DFT-r2SCAN predicts that TlGaF$_{6}$ (R$\bar{3}$, no. 148) (remark: doubtful) has a m$_{h}$* (harmonic average over directions) of 2.788 m0.

OFR2 gives CFN (P4/nmm, no. 129) (remark: doubtful) a m$_{h}$* (harmonic average over directions) of 2.826 m0.

DFT-r2SCAN gives CaSrO$_{2}$ (R$\bar{3}$m, no. 166) (+2% biaxial strain in the (0001) plane, other dimensions held) a m$_{h}$* (harmonic average over directions) of 0.964 m0, an energy relative to the unstrained structure of 8.618 meV/atom and a mean in-plane stress (negative in compression) of 4.560 GPa.

rVV10 gives C14H12O8S4 (P-1) (+2.4% uniaxial strain along [100]) a m$_{h}$* (harmonic average over directions) of 2.160 m0, an energy relative to the unstrained structure of 0.230 meV/atom and a uniaxial stress (+ tensile, − compressive) of 0.330 GPa.